Calculated properties

* Al-Ru compound AlRu (Pm-3m, #221), on the lattice of AlNi: DFT-PBEsol (remark: without LO-TO splitting) highest zone-center phonon 398 cm⁻¹
* YSn3 (Fm-3m), at 3 GPa: DFT (LDA) volume 25 Å³ per atom